formula; symmetry; system; theory; remark; log₁₀ D (D in m²/s) at 100 °C; log₁₀ D (D in m²/s) at 400 °C; log₁₀ D (D in m²/s) at 800 °C; effective activation energy of diffusivity, −k_B d(ln D)/d(1/T), at 400 °C [eV]; log₁₀[D₀/(m² s⁻¹)] at 400 °C
NTa; P-6m2; Ar interstitial migration, ground state Ar_N with the N atom pushed out, slow direction lying in (001); PBEsol + harmonic transition-state theory on rescaled r2SCAN geometries and vibrations; "not checked against measurements; the small cell strains the interstitial, raising its energy; a lower, broken-up form of the interstitial isn't counted; the small cell strains the saddle, raising its energy; a lower path may have been missed; most of the impurity would be trapped at vacancies, so a measured diffusivity would be lower; reaching this path from the most stable site may cost more"; -43.9; -27.4; -19.7; 2.75; -6.8
Os; P6_3/mmc; N interstitial migration, along the slowest direction, in the (001) plane; r2SCAN + harmonic transition-state theory; "this method missed its lab check on diffusivities; reaching this path from the most stable site may cost more"; -29.0; -18.8; -14.1; 1.70; -6.1
VSi2; P6222; F migration by the interstitial mechanism, in the slowest direction, within the (001) plane; RPBE + harmonic transition-state theory on rescaled r2SCAN geometries and vibrations; "not checked against measurements; most of the impurity would be trapped at vacancies, so a measured diffusivity would be lower; reaching this path from the most stable site may cost more"; -13.1; -10.2; -8.8; 0.49; -6.5
MoP; P-6m2; O interstitial migration, along the slowest axis, only weakly anisotropic; r2SCAN + harmonic transition-state theory; not checked against measurements; -37.3; -23.2; -16.6; 2.35; -5.6
TiSi2; Cmcm; Cl migration by the interstitial mechanism, on the way Cl takes a site of Si and pushes that atom out, in the slowest direction, along [010]; RPBE + harmonic transition-state theory on rescaled r2SCAN geometries and vibrations; "not checked against measurements; one hop wasn't confirmed by a DFT saddle, so a barrier may be higher; most of the impurity would be trapped at vacancies, so a measured diffusivity would be lower; reaching this path from the most stable site may cost more"; -23.2; -15.4; -11.8; 1.29; -5.7
AlN2Ti; I4_1/amd; I interstitial migration, ground state I_N with the N atom pushed out, slow axis [001]; RPBE + harmonic transition-state theory on rescaled r2SCAN geometries and vibrations; "not checked against measurements; the small cell strains the interstitial, raising its energy; the small cell strains the saddle, raising its energy; one saddle of the network is mostly a move of host atoms, with an assumed prefactor; a lower path may have been missed; most of the impurity would be trapped at vacancies, so a measured diffusivity would be lower; reaching this path from the most stable site may cost more"; -57.9; -35.1; -24.5; 3.79; -6.7
Al3Ni2; P-3m1; P interstitial migration, P on the Al site with that atom kicked out in the ground state, along the fastest diffusion direction, in the (001) plane; PBEsol + harmonic transition-state theory on rescaled r2SCAN geometries and vibrations; "not checked against measurements; one saddle of the network is mostly a move of host atoms, with an assumed prefactor; most of the impurity would be trapped at vacancies, so a measured diffusivity would be lower"; -17.7; -12.6; -10.3; 0.83; -6.4
AlNi; Pm-3m; I interstitial migration, resting state: I_Al + kicked-out Al; PBEsol + harmonic transition-state theory on rescaled r2SCAN geometries and vibrations; "not checked against measurements; the lowest interstitial has a host atom off its site, which may take a high barrier to reach; the small cell strains the interstitial, raising its energy; the small cell strains the saddle, raising its energy; one saddle of the network is mostly a move of host atoms, with an assumed prefactor; most of the impurity would be trapped at vacancies, so a measured diffusivity would be lower; reaching this path from the most stable site may cost more"; -16.2; -12.6; -11.1; 0.58; -8.3